We ran LAK on r2SCAN geometries on a Zn atom (bonded to 4 O; 2.10 Å from the defect) at an O vacancy holding one H (charge +1; as H on metal; the missing O was bonded to 1 Ga and 3 Zn; nearest metals Ga at 1.8 Å, Zn at 2.1 Å, Zn at 2.3 Å, Zn at 2.8 Å and Zn at 2.9 Å) in amorphous InGaZnO4 (cooled at 270 K/ps) (remark: such values missed their lab check; a learned potential made the glass) and found that its ⁶⁷Zn quadrupolar coupling constant C_Q is 36.8 MHz.